DFT results

Within transition-state theory on HSE06-D3(BJ)//r²SCAN+rVV10 with a ωB97M-V cluster correction, the reaction O-H* + GeCl4 + MeNH2 → O-GeCl3* + MeNH2·HCl (first ligand exchange) on α-cristobalite SiO2(101) with 4.9 single silanols per nm² (1.63 nm² cell) (remark: r2SCAN+rVV10 missed its lab check on barriers; the products lie above the transition state) is found to have a log10 surface reaction rate constant (s⁻¹, from the adsorbed state, 100 °C) of 6.0, a log10 surface reaction rate constant (s⁻¹, from the adsorbed state, 200 °C) of 7.2, a log10 surface reaction rate constant (s⁻¹, from the adsorbed state, 300 °C) of 7.9 and a log10 surface reaction rate constant (s⁻¹, from the adsorbed state, 400 °C) of 8.4. The etch step (*N)SiF3 + HF(g) + H2O(g) → *NH + H2O(g) + SiF4(g) (HF breaking the last Si-N back bond, with H2O as the proton's relay; once the site has reacted with 2 HF; the site also has a dative bond) on β-Si3N4(0001) with 6.0 NH2 and 6.0 NH per nm² (1.50 nm² cell) was studied in transition-state theory on rev-vdW-DF2//r²SCAN+rVV10 (remark: r2SCAN+rVV10 missed its lab check on barriers; the reference surface relaxed to a lower form), where its log10 k_ads→TS (s⁻¹) at 25 °C, adsorbed state as reactant equals -6.5, its log10 k_ads→TS (s⁻¹) at 250 °C, adsorbed state as reactant equals 1.8 and its log10 k_ads→TS (s⁻¹) at 600 °C, adsorbed state as reactant equals 6.2.